* Bi1 Nb2 O8 Sb1 (I-4, #82): r²SCAN (remark: doubtful: the cell and its end members may not have kept one structure) excess enthalpy over a mechanical mixture of I41/a BiNbO4 and I41/a SbNbO4 2.254 meV atom⁻¹